Task: estimate the LDA on r2SCAN+rVV10 geometries result for an unsupported (001) nanosheet comprising 6 cationic layers of orthorhombic Pca21-Hf₀.₅Zr₀.₅O₂ (P along c, Hf and Zr in alternate planes, 1×2 periodicity, 2 OH⁻ on the positive polar surface and 2 H⁺ on the negative polar surface, doping 2 La_Hf and 1 V_O per 53 Å², dopant sites in the central layers) (remark: not checked against measurements; includes a rearrangement of a face; sensitive to the arrangement of H; its sign can depend on which middle layer the dopants took).
Answer: change on doping in the vacuum-level step (polarization's positive face minus polarization's negative face) -1.18 eV